| Crystal | Symmetry | Case | Method | Remark | Calculated band gap E_g [eV] | observed |
|---|---|---|---|---|---|---|
| GaN2Sc | R-3m | - | HSE06 hybrid DFT | - | 2.69 | - |
| rocksalt OZn | - | - | r2SCAN meta-GGA | - | 1.35 | OZn (wurtzite, P63mc): band gap = 3.2 eV |
| Ga3AlAs4 | R3m | - | HSE06 hybrid DFT | - | 1.60 | Ga0.75Al0.25As (alloy, F-43m): band gap = 1.81 eV (film, 300 K, direct, reflectivity) |
| CuPt-ordered GaInP2 | - | - | WC | - | 0.63 | band gap = 1.85 eV (CuPt-ordered, 298 K, ordered alloy, smallest gap observed) |
| HfTiCl8 | P2 | - | GW (G0W0@PBE) | - | 4.97 | - |
| NbSe8Ta2V | Pmmm | - | r2SCAN meta-GGA | - | 0.00 | - |
| PtS4Ti | C2/m | at p = 3 GPa | HSE06 hybrid DFT | - | 0.00 | - |
| LiNbO3-type ZnGeO3 | R3c | - | r2SCAN meta-GGA | - | 2.38 | - |
| B3 AlAs | - | -3% uniaxial deformation along [111] | DFT (PBE) | - | 1.24 | unstrained AlAs (cubic, F-43m): band gap = 2.16 eV (indirect) |
| CuGaO8W2 | C2/c | +2% biaxial strain in (100), no Poisson relaxation | PBE0 | - | 2.55 | - |
| F2LiRb | C2/c | - | PBE+D3(BJ) | - | 6.53 | - |
| AuNaO2 | C2/m | - | HSE06 hybrid DFT | - | 2.93 | - |
| ZrTiH2 | Pmmm | +1% biaxial strain in the (010) plane | DFT (PBE) | - | 0.00 | - |
| PbS | - | nanosheet, in the SnS lattice | DFT (PBEsol) | doubtful | 1.59 | - |
| BaSnZr2O6 | Amm2 | - | DFT (PBE) | - | 3.17 | - |
| BiLiO6Ti2 | R3 | - | DFT (PBE) | - | 2.78 | - |
| cubic CsPbF3 | Pm-3m | +1.5% biaxial strain in the (001) plane, other dimensions held | mBJ | - | 4.06 | - |
| MoV2 | Fd-3m | - | r2SCAN meta-GGA | - | 0.00 | - |
| Al2O5Zr | Cmcm | sheared by +1.12% between the [100] and [001] axes | DFT (PBEsol) | - | 4.75 | - |
| MoRu | P-6m2 | at p = 7.5 GPa | vdW-DF-cx | - | 0.00 | Mo0.5Ru0.5 (alloy) at ambient pressure: band gap = 0 eV (a metal, no gap) |
| BaO6SrZr2 | Pmm2 | +2.4% uniaxial deformation along [001] | HSE06@PBE | - | 5.33 | - |
| O4PdSe | C2/c | - | PBE0@PBE | - | 3.90 | - |
| LaAgLi | P-6m2 | - | r2SCAN meta-GGA | - | 0.00 | - |
| H6LaO6Y | P-6 | (0001) in-plane biaxial strain of -2.4% | MS2 | - | 4.13 | - |